Computed values

crystal; space group; case; theory; remark; result
Ag3 Sn1; #59; D0a, cell axes b < c < a, (010) plane sheared toward [100], stress-free in all other components; r2SCAN meta-GGA; -; "volume change (at 12.1% shear strain) 0.7 %; volume change (at 14% shear strain) 0.9 %; volume change (at 17.5% shear strain) 1.2 %"
SiICH3(ads) → CH3(ads) + SiI(ads) on Mo5Si3(110) with Si termination; -; -; r²SCAN+rVV10//rev-vdW-DF2; not checked against measurements; reaction energy (each species adsorbed separately) 0.24 eV
wurtzite BeO; P63mc; Sb on Be's site, charge +3, no free-carrier scattering, 1e20 defects/cm³, averaged over directions; r²SCAN + T-matrix and Boltzmann transport; "this method missed its lab check on dopants that give free carriers; the defect's scattering is probably a little low; its structure depends on the supercell's size"; "lattice thermal conductivity at 300 K (free paths limited by boundaries to 20 nm) 36.4 W/(m K); lattice thermal conductivity at 300 K (free paths limited by boundaries to 100 nm) 65.2 W/(m K); lattice thermal conductivity at 300 K (free paths limited by boundaries to 1000 nm) 87.5 W/(m K)"
loss of the cyclo-CCHCHCHCH ligand from Rh(cyclo-CCHCHCHCH)(CO)2* to the Rh(100) surface, leaving Rh(CO)2*; -; -; harmonic transition-state theory on r²SCAN+rVV10//rev-vdW-DF2; the same calculation in rev-vdW-DF2 missed its lab check on barriers; log10 of the backward rate constant in s⁻¹ (300 °C, per site at unit coverages) 11.6